Calculated properties

Cr2Eu2O7 in C2/m / r2SCAN+U / mean atomic volume: 15.2 Å³/atom
V2CrRbO7 in P2/c / r2SCAN+U / calculated minimum direct energy gap: 1.89 eV
CoMnCaGe2 in I-4m2 / r2SCAN / magnitude of the Mn quadrupole coupling constant: 9.69 MHz / highest NQR transition frequency for Mn: 2.91 MHz / cobalt electric field gradient (Vzz): -2.41 ×10²¹ V/m² / asymmetry parameter of the electric field gradient at Co: 0.00 / magnitude of the Co quadrupole coupling constant: 24.4 MHz / highest NQR transition frequency for Co: 5.24 MHz
Rh2TiZr3 in P4mm / r2SCAN / zirconium 4d occupation number per atom: 3.1 / Zr 4d-band center vs. EF (occupied states): -1.90 eV / titanium 3d occupation number per atom: 2.8 / Ti 3d-band center vs. EF (occupied states): -1.59 eV / rhodium 4d occupation number per atom: 8.3 / Rh 4d-band center vs. EF (occupied states): -3.13 eV
Ti4CaS8 in R-3m / r2SCAN / calcium electric field gradient (Vzz): -0.05 ×10²¹ V/m² / asymmetry parameter of the electric field gradient at Ca: 0.00 / magnitude of the Ca quadrupole coupling constant: 0.048 MHz / highest NQR transition frequency for Ca: 0.010 MHz
LiSr2IO6 in Fm-3m / r2SCAN / mean atomic volume: 12.3 Å³/atom
Pt5Pd4Rh2 in C2/m / r2SCAN / E_form: -0.02 eV atom⁻¹
Sn3In4O12 in P1 / r2SCAN / B/G: 2.67 / longitudinal wave velocity: 6.16 km/s / shear wave velocity: 3.08 km/s / average speed of sound: 3.45 km/s / TD: 447 K / minimum phonon thermal conductivity: 1.3 W/(m K)